First-principles data

1. stannite ZnCu₂GeS₄ (I4̄2m), substitutional Cd impurity at the Zn site (Cd_Zn), 1 out of 5: HSE06 (remark: doubtful: it includes the strain energy of another functional's geometry) substitution energy E_sub 0.40 eV